First-principles data

Crystal	Symmetry	Case	Method	Remark	⁸⁹Y isotropic hyperfine coupling constant [MHz]	A_dip(⁸⁹Y) (A∥ = A_iso + 2A_dip) [MHz]
cubic Y2O3	-	Ge(Y), charge 0, spin 1/2, on the Y site with 6 O at a mean 2.28 Å, about C3 symmetry, nucleus: Y with 6 O at 2.26 to 2.31 Å, 5.17 Å from the atom with the most spin, mean of 3 alike	PBEsol on HSE06 geometries	this charge is never the stable one; the isotropic part lacks core polarization	-1.03	-0.03
ZrSiO4	I41/amd	Y on Zr's site next to Y on Zr's site, charge -1, spin 1/2, about Cs symmetry, nucleus: Y with 8 O at 2.22 to 2.47 Å, part of the defect, 2.47 Å from the atom with the most spin	r2SCAN on HSE06 geometries	the isotropic part lacks core polarization	2.76	0.14
HfZrO4	Pc	Ta on Hf's site next to Y on Hf's site, polar orthorhombic phase, Hf and Zr in alternate (001) planes, charge +1, spin 1/2, about C1 symmetry, nucleus: Y with 7 O at 2.15 to 2.42 Å, part of the defect, 4.64 Å from the atom with the most spin	r2SCAN on HSE06 geometries	a lower, rearranged state exists; the isotropic part lacks core polarization	-2.54	-1.74
α-Al2O3	-	(Y(Al)–C(O)) defect complex, charge +3, spin 1/2, about C1 symmetry, nucleus: Y with 9 O at 2.01 to 3.01 Å and 1 C at 2.31 Å, part of the defect, 2.31 Å from the atom with the most spin	PBEsol on HSE06 geometries	the isotropic part lacks core polarization	-12.5	-2.45
monoclinic HfO2	-	(Y(Hf)–N(O)) defect complex, charge +3, spin 1/2, on the O site with 3 Hf at a mean 2.08 Å, about C1 symmetry, nucleus: Y with 6 O at 2.11 to 2.30 Å and 1 N at 2.95 Å, part of the defect, 2.95 Å from the atom with the most spin	r2SCAN on HSE06 geometries	the isotropic part lacks core polarization	0.98	-0.12
AlN	-	(N(i)–Y(Al)) defect complex, charge +2, spin 1/2, about C1 symmetry, nucleus: Y with 6 N at 2.11 to 3.10 Å, part of the defect, 2.35 Å from the atom with the most spin	hybrid DFT (HSE06)	the isotropic part lacks core polarization	3.63	-0.61
hexagonal La2O3	P-3m1, no. 164	(Y(La)–Y(La)) defect complex, charge -1, spin 1/2, about C1 symmetry, nucleus: Y with 7 O at 2.22 to 2.95 Å, part of the defect, 5.26 Å from the atom with the most spin	r2SCAN on HSE06 geometries	the defect's images may have set the spin's place; the isotropic part lacks core polarization	3.33	-0.53